First-principles data

Task: estimate the r2SCAN+rVV10 result for the reaction [C5H6O2]H* + CoCp2 → [C5H6O2]Co(C5H5)* + CpH (CoCp2 = bis(cyclopentadienyl)cobalt) at a full inhibitor layer of acetylacetone (enol) (bound by Hacac → C5H7O2* + ½ H2; 2.5 per nm²) on bare Ru(0001) (1.57 nm² cell).
Answer: reacting H–C bond distance at the saddle point 1.34 Å, reacting Co–O bond distance at the saddle point 1.98 Å, reacting O–H bond distance at the saddle point 1.28 Å, shortest reacting Co–C distance at the TS (of 5) 2.10 Å and transition-state Co···C separation, maximum of 5 reacting pairs 3.13 Å

Task: estimate the rev-vdW-DF2//r2SCAN+rVV10 result for tetrakis(dimethylamido)molybdenum adsorbed on a full inhibitor layer of aniline (bound by aniline → C6H6N* + ½ H2; 2.7 per nm²) on clean (110) facet of W (1.48 nm² supercell) (remark: not checked against measurements).
Answer: non-dissociative adsorption energy (negative if bound) -0.71 eV

Q: What does transition-state theory on rev-vdW-DF2//r2SCAN+rVV10 give for the reaction C8H20NSi* → CH2* + C7H18NSi* at a full inhibitor layer of butyl(dimethylamino)dimethylsilane (bound by SiMe2(nBu)(NMe2) → SiC8H20N* + ½ H2; 1.3 per nm²) on clean (111) facet of Cu (1.48 nm² supercell) (remark: r2SCAN+rVV10 missed its lab check on layers' densities and losses; an unconfirmed saddle; other bonds change too; the products may lie far above their lowest places; the saddle may be that of another motion; with estimated vibrations)?
A: The decadic logarithm of the reverse reaction rate constant, k in s⁻¹, at 250 °C is 9.1.

Q: What does transition-state theory on r2SCAN+rVV10 give for the reaction Co(CO)2* + H2 → Co(CO)(H2)* + CO on TiN(111), with a full layer of O in the places of the next N, and H on one O in three, carrying the product of O-H* + CoCp(CO)2 → O-Co(CO)2* + CpH (0.93 nm² slab cell, gas phase at 10 Pa) (remark: not checked against measurements; includes a rearrangement of the surface; the precursor's own reaction is doubtful)?
A: The log10 of the net rate per site in s⁻¹ at 150 °C, ignoring competing reactions is -13.1, the log10 of the net rate per site in s⁻¹ at 250 °C, ignoring competing reactions is -10.0, the log10 of the net rate per site in s⁻¹ at 350 °C, ignoring competing reactions is -7.9 and the log10 of the net rate per site in s⁻¹ at 450 °C, ignoring competing reactions is -6.4.

Q: What does optB88-vdW//r2SCAN+rVV10 give for the reaction O-H* + RuO4 → O-RuO3(OH)* on hydroxylated monoclinic HfO₂(1̄11) slab with a terminal OH density of 2.3 nm⁻² and a bridging OH density of 2.3 nm⁻² (1.31 nm² supercell) (remark: r2SCAN+rVV10 missed its lab check on barriers; a lower path may exist; the reference surface relaxed to a lower form; the surface rearranged as it relaxed)?
A: The ΔETS (vs. separated reactants) is -0.06 eV.

Q: What does ωB97M-V//r2SCAN+rVV10 give for bis(1-dimethylamino-2-propoxo)copper adsorbed on methylated amorphous SiO2 (a model of SiOCH), with 2.8 Si-CH3 and 1.4 OH per nm² (1.45 nm² cell) (remark: not checked against measurements; one patch of a glass that a learned potential made; the slab may have a lower form)?
A: The non-dissociative adsorption energy (negative if bound) is -1.43 eV.